* ordered Mg0.125Zn0.875Se (F-43m), molybdenum-on-magnesium substitution, ordered alloy: DD-RSH-CAM shortest Mo–Se bond length, q = +2 2.41 Å, distance of the Mo atom from the lattice site, charge +2 0.02 Å, shortest Mo–Se bond length, q = +1 2.49 Å, distance of the Mo atom from the lattice site, charge +1 0.15 Å, shortest Mo–Se bond length, q = -1 2.57 Å, distance of the Mo atom from the lattice site, charge -1 0.18 Å
* the product complex of the gas-phase abstraction Ru(PhEt)(chd) + F → Ru(cyclo[CH2CHCHCHCHCH])(PhEt) + HF, doublet; PhEt: ethylbenzene, chd: 1,3-cyclohexadiene: r²SCAN-D4//ωB97X-D3(BJ) (remark: not checked against measurements) H_rel (298 K, separated reactants as zero) -244.1 kJ mol⁻¹
* hafnium diboride (P6/mmm), vacancy-assisted tin migration, substitutional on the Hf site, paired with V_Hf: r2SCAN net Bader charge of the Sn atom in the transition state 0.69 e, Sn magnetic moment at the saddle point 0 μB, V_rel (saddle point) 7.7 Å³, minimum Sn-B distance at the transition state 2.38 Å, minimum Sn-Hf distance at the transition state 2.64 Å
* a-InGaZnO (In:Ga:Zn = 4:1:1), O atom (bonded to 3 In and 1 Zn; 3.33 Å from the defect) at an O vacancy holding two H (charge +2; as one H on metal and a hydroxyl; the missing O was bonded to 3 In; nearest metals In at 2.1 Å, In at 2.1 Å, In at 2.2 Å, In at 3.0 Å and In at 3.5 Å): HSE06 on r²SCAN geometries (remark: such values missed their lab check; a learned potential made the glass; the structure isn't a minimum in HSE06) electric quadrupole coupling constant C_Q of the O-17 nucleus -3.06 MHz